DFT results

At the r²SCAN ΔSCF on r²SCAN+rVV10 geometries level, a C atom (in C2H8GaHfO3; bonded to 3 H and Ga; one of 2 alike) of the adsorbed product of the step Hf-O-H* + GaMe3 → Hf-O-GaMe2* + CH4 (earlier: HfCl4 binds at O-H and loses Cl as HCl, then H2O replaces the grafted group's Cl with OH, releasing HCl (three times)) on α-cristobalite SiO2(101) with 4.9 single silanols per nm² (coverage 0.61 per nm²) (remark: its lab check passed, but had no case like this; the product may have lower forms) shows a core-level C 1s binding energy (from the vacuum level of the adsorbate-free surface, calibrated to one measured line) of 289.24 eV.